{"compound": "Cu(100) surface with a c(2×2) half layer of Cl in fourfold hollows", "system": "reaction RuO4 → RuO3(Cl)* + O* (insertion of its Ru=O into the surface's bond to Cl, with what it took from the surface in brackets, in which further bonds part too), 10 Pa gas pressure, 1.01 nm² cell", "method": "transition-state theory on r²SCAN+rVV10", "remark": "this method missed its lab check on sticking probabilities; a higher saddle may lie on the way; the saddle may be that of another motion", "Arrhenius parameter E_a for the rate constant from the adsorbed state at 250 °C [eV]": 0.76, "log10(A / s⁻¹) for the reaction from the adsorbed state at 250 °C": 10.3, "log10 k_fwd (k_fwd in s⁻¹, adsorbed reactant) at 250 °C": 3.0, "lg(r_f / s⁻¹) per site, reverse reaction excluded, T = 250 °C": -5.2}
{"compound": "bare Ge(100), with buckled dimers (p(2×2))", "system": "reaction Si3H8 → SiH2(SiH3)* + SiH3*, 1.28 nm² cell, gas at 10 Pa", "method": "transition-state theory on r²SCAN+rVV10", "remark": "this method missed its lab check on sticking probabilities; a lower path may exist; with estimated vibrations", "log10(r_net / s⁻¹) per site at 150 °C, competing reactions neglected": -3.3, "log10(r_net / s⁻¹) per site at 250 °C, competing reactions neglected": -2.9, "log10(r_net / s⁻¹) per site at 350 °C, competing reactions neglected": -2.5, "log10(r_net / s⁻¹) per site at 450 °C, competing reactions neglected": -2.3}
{"compound": "tungsten (110) surface with an ordered (2×1) oxygen adlayer in three-fold hollows at half-monolayer coverage", "system": "reaction Hf(NMe2)4 → C8H23HfN4* + H* (by C-H scission, on the surface's metal atoms; Hf(NMe2)4 = tetrakis(dimethylamido)hafnium) at a full inhibitor layer of aniline (bound by aniline → C6H6N* + ½ H2; 3.5 per nm²), less one molecule per cell,, 1.70 nm² surface unit cell", "method": "rev-vdW-DF2//r²SCAN+rVV10", "remark": "not checked against measurements", "apparent barrier (transition state vs. separated reactants) [eV]": -0.46, "E_TS − E_IS, with the adsorbed state as initial state (IS) [eV]": 0.44, "inhibitor-induced shift in transition-state energy (inhibited minus uninhibited surface, each at its best site) [eV]": 1.44}
{"compound": "methylated amorphous SiO2 (a model of SiOCH), with 2.8 Si-CH3 and 1.4 OH per nm², carrying the product of O-H* + Mo(NMe2)4 → O-Mo(NMe2)3* + HNMe2", "system": "reaction Mo(NMe2)3* + H2 → MoH(NMe2)2* + HNMe2, 10 Pa gas pressure, 1.45 nm² cell", "method": "transition-state theory on ωB97M-V//r²SCAN+rVV10", "remark": "not checked against measurements; a bond of the adsorbed molecule is much longer than in the gas; one patch of a glass that a learned potential made; the reference surface isn't in its lowest form; the reference surface relaxed to a lower form; the slab may have a lower form", "Arrhenius parameter E_a for the rate constant from the adsorbed state at 250 °C [eV]": 0.94, "log10 k_fwd (k_fwd in s⁻¹, adsorbed reactant) at 250 °C": 3.9}